First-principles data

r2SCAN meta-GGA run on NpPd5Al2 in I4/mmm, interstitial H finished: H–host binding energy for a single guest atom = -0.26 eV, relaxation volume of one H interstitial = 4.7 Å³, M_tot(host cell + one H atom) − M_tot(host cell) = 0.00 μ_B
r2SCAN meta-GGA run on TaSi2 in I4/mmm finished: net magnetization = 0.00 μB per atom